First-principles data

| crystal | symmetry | system | functional | substitution energy [eV] |
|---|---|---|---|---|
| Ca₂Ir₄InGe₃ | C222 | substitutional Ni impurity at the Ir site (Ni_Ir) (site 1 of 3), 1 out of 12 | SevenNet-l3i5 (machine-learned potential) | 0.25 |